DFT results

| formula | space group | system | method | remark | result |
|---|---|---|---|---|---|
| ordered Cs₁.₅Rb₀.₅CuP | Pm | - | PBEsol | - | calculated smallest direct gap 0.912 eV |
| ordered Cd₀.₄Zn₀.₆S₀.₄Se₀.₆ | Imm2 | (001) plane strained biaxially by +1% | PBEsol | doubtful | static permittivity 10.5 |
| PtRu | P4/nmm | - | MACE-MPA-0 (machine-learned potential) | without LO-TO splitting | top optical phonon 190 cm-1 |
| theta-Ni2Si | P63/mmc | - | AM05 | - | density of states within about 0.2 eV of the Fermi level 0.571 states/eV per atom |
| Ag₂AlZn₃ | R3̄m | - | HSE06 | - | energy of formation 0.00 eV/atom |
| ordered Rb₀.₂₅K₀.₇₅NaS | I4mm | +5.4% [100]/[001] shear strain | r2SCAN | - | lowest optical phonon at the zone centre (negative if imaginary) 70.99 cm⁻¹; mean electronic relative permittivity 3.265; long-wavelength refractive index (mean over directions) 1.807 |
| ordered K₁.₅Rb₀.₅GeAs₂ | Cm | - | PET-MAD-S 1.6 (machine-learned potential) | - | bulk modulus 21 GPa |
| CdMgSe₂Te₄Zn₄ | C222 | +2.4% [100]/[010] shear strain | LDA | - | energy relative to the unstrained cell 1.296 meV/atom; shear stress 0.631 GPa |
| CoFe₂Ta₂V | C2/m | - | r2SCAN+rVV10 | doubtful: it includes the strain energy of another functional's geometry | energy of mixing from Ta2VFe3 and Ta2VCo3 in the R-3m structure 22.34 meV/atom |
| In6P2AsSb3 | P3m1 | - | r2SCAN | - | volume 30.8 Å³/atom |
| MoRu₅Si₄ | P4/mmm | - | optB88-vdW | doubtful | density of states within about 0.2 eV of the Fermi level 0.285 states/eV per atom |
| CdPb₂S₂Se | P3̄m1 | - | optB88-vdW | - | energy of formation -0.64 eV/atom |
| SrMgAl4 | P6/mmm | - | PBEsol | - | volume 21.9 Å³/atom |
| I₆Mn₂Pb | C2/m | - | optB88-vdW | - | net moment 1.11 μB/atom |
| Br₄Li₂Pb | C2/m | - | DD-RSH-CAM+SOC | - | calculated smallest direct gap 4.897 eV |
| diiron silicide | P3̄m1 | +2.25% [0001]/[112̄0] shear strain | CHGNet 0.3.0 (machine-learned potential) | - | energy relative to the unstrained cell 0.431 meV/atom; shear stress 0.551 GPa |